Simulation summary

r²SCAN predicts that La3Pt4Ga2 (C2/m, #12) has a minimum Pt–Ga interatomic distance of 2.53 Å and a minimum La–Pt interatomic distance of 3.01 Å.

r²SCAN gives Y3InS6 (Cmc21) a minimum In–S interatomic distance of 2.43 Å and a minimum Y–S interatomic distance of 2.69 Å.

r²SCAN+rVV10 gives C20H16Cl4 (P-1, #2) a minimum C–H interatomic distance of 1.08 Å, a d_NN(C–C) of 1.39 Å and a minimum C–Cl interatomic distance of 1.71 Å.

r²SCAN predicts that V6IrAs (Pm-3, #200) has a d_NN(V–V) of 2.36 Å, a minimum V–As interatomic distance of 2.65 Å and a minimum V–Ir interatomic distance of 2.65 Å.

r²SCAN+U predicts that CaAgCu2F8 (I-4) has a minimum Cu–F interatomic distance of 1.88 Å, a minimum Ag–F interatomic distance of 2.19 Å and a minimum Ca–F interatomic distance of 2.21 Å.

r²SCAN gives Ba2Mg3In4Al (P-4m2, #115) a minimum Mg–In interatomic distance of 2.89 Å, a minimum In–Al interatomic distance of 2.90 Å and a minimum Ba–In interatomic distance of 3.66 Å.

r²SCAN+U+rVV10 predicts that ScCrI6 (P-31m, #162) has a minimum Cr–I interatomic distance of 2.76 Å and a minimum Sc–I interatomic distance of 2.86 Å.

r²SCAN predicts that Y2TiPd9 (P4/mmm, #123) has a d_NN(Pd–Pd) of 2.72 Å, a minimum Ti–Pd interatomic distance of 2.72 Å and a minimum Y–Pd interatomic distance of 2.85 Å.

r²SCAN predicts that ZrAgZn2 (P4/mmm) has a minimum Ag–Zn interatomic distance of 2.72 Å and a minimum Zr–Zn interatomic distance of 2.90 Å.

r²SCAN gives La3Zn2Al (P-3m1, #164) a minimum La–Zn interatomic distance of 3.25 Å and a minimum La–Al interatomic distance of 3.27 Å.

r²SCAN predicts that neptunium dodecaboride (Fm-3m, #225) has a d_NN(B–B) of 1.71 Å and a minimum Np–B interatomic distance of 2.78 Å.

r²SCAN predicts that Nb3WRe (Cmcm, #63) has a minimum Nb–Re interatomic distance of 2.76 Å and a minimum Nb–W interatomic distance of 2.76 Å.

r²SCAN gives MnPd4PtAs (P4/mmm, #123) a minimum Pd–As interatomic distance of 2.49 Å, a minimum Mn–Pd interatomic distance of 2.79 Å and a minimum Pd–Pt interatomic distance of 2.79 Å.

r²SCAN+rVV10 predicts that CsYCuBr5 (C2/c, #15) has a minimum Cu–Br interatomic distance of 2.44 Å, a minimum Y–Br interatomic distance of 2.76 Å and a minimum Cs–Br interatomic distance of 3.46 Å.

r²SCAN predicts that LaAu5Al2 (Immm) has a minimum Au–Al interatomic distance of 2.48 Å and a minimum La–Au interatomic distance of 3.34 Å.

r²SCAN+U predicts that KNaNpCl6 (P-31c, #163) has a minimum Np–Cl interatomic distance of 2.62 Å, a minimum Na–Cl interatomic distance of 2.80 Å and a minimum K–Cl interatomic distance of 3.15 Å.

r²SCAN predicts that La4O3N (Pm-3m, #221) has a minimum La–N interatomic distance of 2.59 Å and a minimum La–O interatomic distance of 2.59 Å.

r²SCAN predicts that TiMo4 (R-3m, #166) has a d_NN(Mo–Mo) of 2.69 Å and a minimum Ti–Mo interatomic distance of 2.73 Å.

r²SCAN+U predicts that CoMnO4 (C2/c, #15) has a minimum Co–O interatomic distance of 1.85 Å and a minimum Mn–O interatomic distance of 1.90 Å.

r²SCAN predicts that Na4TaNb3N8 (R-3m) has a minimum Ta–N interatomic distance of 2.10 Å, a minimum Nb–N interatomic distance of 2.11 Å and a minimum Na–N interatomic distance of 2.49 Å.

r²SCAN predicts that Ba2MgAg6Zn (C2/m, #12) has a minimum Ag–Zn interatomic distance of 2.62 Å, a minimum Mg–Ag interatomic distance of 2.74 Å and a minimum Ba–Ag interatomic distance of 3.44 Å.

r²SCAN gives Ti2Co (Cmcm, #63) a minimum Ti–Co interatomic distance of 2.58 Å.

r²SCAN+rVV10 gives C14H6CrO6S (P-1, #2) a minimum H–C interatomic distance of 1.08 Å, a minimum C–O interatomic distance of 1.15 Å, a d_NN(C–C) of 1.36 Å, a minimum C–S interatomic distance of 1.67 Å and a minimum Cr–C interatomic distance of 1.83 Å.

r²SCAN predicts that FeNi2 (C2/m) has a minimum Fe–Ni interatomic distance of 2.46 Å.

r²SCAN predicts that RbK2AcF6 (C2/m, #12) has a minimum Ac–F interatomic distance of 2.41 Å, a minimum K–F interatomic distance of 2.60 Å and a minimum Rb–F interatomic distance of 2.73 Å.

r²SCAN predicts that Ni5PtSn2 (I4/mmm, #139) has a d_NN(Ni–Ni) of 2.65 Å, a minimum Ni–Pt interatomic distance of 2.65 Å and a minimum Ni–Sn interatomic distance of 2.65 Å.

r²SCAN+rVV10 gives RbNpH2Cl8 (P-1, #2) a minimum H–Cl interatomic distance of 1.30 Å, a minimum Np–Cl interatomic distance of 2.50 Å and a minimum Rb–Cl interatomic distance of 3.24 Å.

r²SCAN predicts that Na2MgGeSe4 (I-42m, #121) has a minimum Ge–Se interatomic distance of 2.37 Å, a minimum Mg–Se interatomic distance of 2.61 Å and a minimum Na–Se interatomic distance of 3.17 Å.

r²SCAN+U predicts that NaBa2PuO6 (Fm-3m, #225) has a minimum Pu–O interatomic distance of 1.99 Å, a minimum Na–O interatomic distance of 2.27 Å and a minimum Ba–O interatomic distance of 3.02 Å.

r²SCAN predicts that ScCo2In (Pmma, #51) has a d_NN(Co–Co) of 2.39 Å, a minimum Sc–Co interatomic distance of 2.58 Å and a minimum Co–In interatomic distance of 2.75 Å.

r²SCAN predicts that WMo5 (C2/m) has a d_NN(Mo–Mo) of 2.73 Å and a minimum W–Mo interatomic distance of 2.73 Å.

r²SCAN+rVV10 gives K2AgNpCl8 (P2/m, #10) a minimum Ag–Cl interatomic distance of 2.37 Å, a minimum Np–Cl interatomic distance of 2.58 Å and a minimum K–Cl interatomic distance of 3.02 Å.